First-principles data

Task: estimate the DFT (r2SCAN) result for AlGa3O6 (R3) (+3% biaxial strain parallel to (0001)).
Answer: hole mass (harmonic mean over directions) 1.675 m_e, energy relative to the unstrained cell 25.74 meV/atom and mean in-plane stress, positive in tension 14.28 GPa

Q: What does TPSSh give for AgCd2AlTe4 (I-42m)?
A: The volume is 33.2 Å³ per atom.

Q: What does EAM (force field) give for Ni2Cu (P-3m1) (-0.75% biaxial strain parallel to (0001))?
A: The volume is 11.1 Å³ per atom.

Q: What does DFT (r2SCAN) give for CaPdCuGa2 (I-4m2) (external pressure of 5 GPa) (remark: doubtful)?
A: The lattice constant a is 4.085 Å, the lattice constant c is 10.37 Å, the shortest distance from Pd to its first shell of neighbours is 2.447 Å, the longest distance from Pd to its first shell of neighbours is 2.447 Å and the change in volume is -6.221 %.